formula & symmetry & system & theory & remark & lowest principal value of the elastic dipole difference, saddle point minus orientation-averaged ground state (positive = expansive) [eV] & intermediate principal value of the saddle-point elastic dipole tensor relative to the orientation-averaged ground state (positive = expansive) [eV] & largest principal value of the saddle-point elastic dipole tensor relative to the orientationally averaged ground-state dipole tensor (positive for lattice expansion) [eV] \\
\hline
CaF2 & Fm-3m & Br migration by the interstitial mechanism, path: the lowest for long-range travel within one plane, charge -1 & r2SCAN meta-GGA & not checked against measurements & -7.4 & -6.9 & 4.0 \\
theta-aluminum oxide & - & Y–vacancy pair moving on the Al sublattice, path: the lowest for long-range travel along one line, charge -3 & DFT (PBEsol) & a rival form or path lies close; not checked against measurements & -14.4 & 8.3 & 22.6 \\
ZB indium phosphide & - & Ar_i diffusion, path: the lowest for long-range travel, charge 0 & r2SCAN meta-GGA & a rival form or path lies close; this method missed its lab check & -1.5 & -0.8 & 9.1 \\
rhombohedral LAO & No. 167 & Cl–vacancy pair moving on the O sublattice, path: the lowest for long-range travel, charge +3 & r2SCAN meta-GGA & rough, as the host's stress is far from linear; the pair may not be bound; a rival form or path lies close; an unconfirmed saddle; not checked against measurements & -8.9 & 6.6 & 10.6 \\